Computed values

* MnLi6Cl8 (space group Fm-3m): HSEsol computed energy band gap 5.38 eV
* paraelectric SbSI (space group Pnma), +2.4% uniaxial strain along [010]: HSE06@PBE computed energy band gap 2.21 eV; vs experimental value: unstrained SbSI (paraelectric, Pnma): optical gap 1.95 eV (300 K, optical absorption edge)
* ScLuSi2O7 (space group C2), +1.6% biaxial strain in the (010) plane, other dimensions held: PBE average electron effective mass 2.59 m0
* SnGe3O8 (space group Immm): PBE+D3(BJ) average electron effective mass 0.20 m0
* Si3CGe2 (space group Cm): PBE D(E) averaged from about 0.4 eV below to about 0.4 eV above E_F 0.138 states/eV per atom
* zinc-blende GaAs, +4.5% shear strain between [110] and [001]: r2SCAN lowest q = 0 optical phonon frequency ν_opt (minus sign if imaginary) 260.6 cm-1
* Al3P2As (space group P3m1), +1.5% uniaxial strain along [1-100], other dimensions held: PBE0@PBE computed energy band gap 2.84 eV
* K3CsCl4 (space group Pm-3m): CHGNet 0.3.0 (machine-learned potential) (remark: without LO-TO splitting) maximum zone-center phonon frequency (no LO-TO splitting) 163 cm-1